We ran DFT-HSE06 on a (001) slab of TaRh2 (thickness of about 12 Å, with substitution of the outermost Rh by Co) and found that its workfunction is 3.9 eV.

When the (100) surface of ScRu2P2 in I4/mmm (6.0 Å film) is calculated with DFT-PBEsol, the workfunction is 4.6 eV.